Computed values

Compound & Symmetry & System & Functional & Result \\
\hline
LiBC & P6$_{3}$/mmc, #194 & gap: HSE06, wavelength: 589, thickness: 500 & r2SCAN with independent particles and HSE06's gap & spread of the absorption onset energy E$_{onset}$ between polarisations 0.00 eV; linear absorption coefficient at a wavelength of 589 nm 46.46 per μm; theoretical maximum solar cell efficiency for a film 500 nm thick 19.1 %; ε$_{∞}$ (IPA) 9.29 \\
CuBa$_{4}$Li$_{3}$P$_{4}$ & P6$_{3}$/mmc, #194 & gap: HSE06, wavelength: 589, thickness: 500 & r2SCAN+rVV10 with independent particles and HSE06's gap & spread of the absorption onset energy E$_{onset}$ between polarisations 0.26 eV; linear absorption coefficient at a wavelength of 589 nm 8.86 per μm; theoretical maximum solar cell efficiency for a film 500 nm thick 21.8 %; ε$_{∞}$ (IPA) 8.04 \\
LiSrCaMg2ScN4 & P21/m & gap: HSE06, wavelength: 589, thickness: 500 & r2SCAN with independent particles and HSE06's gap & spread of the absorption onset energy E$_{onset}$ between polarisations 0.19 eV; linear absorption coefficient at a wavelength of 589 nm 0.00 per μm; theoretical maximum solar cell efficiency for a film 500 nm thick 0.7 %; ε$_{∞}$ (IPA) 4.98; Abbe number (ν$_{d}$) 16.2 \\
V$_{4}$Sn$_{3}$O$_{16}$ & C2/m, #12 & gap: HSE06, wavelength: 589, thickness: 500 & r2SCAN with independent particles and HSE06's gap & spread of the absorption onset energy E$_{onset}$ between polarisations 0.36 eV; linear absorption coefficient at a wavelength of 589 nm 0.00 per μm; theoretical maximum solar cell efficiency for a film 500 nm thick 0.0 %; ε$_{∞}$ (IPA) 4.00; Abbe number (ν$_{d}$) 25.9 \\
LiSrCaMg2AlN4 & P2/m & gap: HSE06, wavelength: 589, thickness: 500 & r2SCAN with independent particles and HSE06's gap & spread of the absorption onset energy E$_{onset}$ between polarisations 0.27 eV; linear absorption coefficient at a wavelength of 589 nm 0.00 per μm; theoretical maximum solar cell efficiency for a film 500 nm thick 1.0 %; ε$_{∞}$ (IPA) 4.71; Abbe number (ν$_{d}$) 17.2 \\
normal spinel SnMg$_{2}$O$_{4}$ & - & gap: HSE06, wavelength: 589, thickness: 500 & r2SCAN with independent particles and HSE06's gap & spread of the absorption onset energy E$_{onset}$ between polarisations 0.00 eV; linear absorption coefficient at a wavelength of 589 nm 0.00 per μm; theoretical maximum solar cell efficiency for a film 500 nm thick 0.2 %; ε$_{∞}$ (IPA) 3.31; Abbe number (ν$_{d}$) 28.4 \\
Tl$_{2}$Ba$_{5}$Mn$_{5}$S$_{12}$O$_{48}$ & P2, #3 & gap: own, wavelength: 589, thickness: 500 & r2SCAN+U with independent particles and r2SCAN+U's gap & spread of the absorption onset energy E$_{onset}$ between polarisations 0.28 eV; linear absorption coefficient at a wavelength of 589 nm 0.07 per μm; theoretical maximum solar cell efficiency for a film 500 nm thick 2.6 %; ε$_{∞}$ (IPA) 2.92 \\
VRb$_{2}$Se$_{3}$ & C2/m, #12 & gap: HSE06, wavelength: 589, thickness: 500 & r2SCAN+rVV10 with independent particles and HSE06's gap & spread of the absorption onset energy E$_{onset}$ between polarisations 0.45 eV; linear absorption coefficient at a wavelength of 589 nm 0.00 per μm; theoretical maximum solar cell efficiency for a film 500 nm thick 11.1 %; ε$_{∞}$ (IPA) 4.53 \\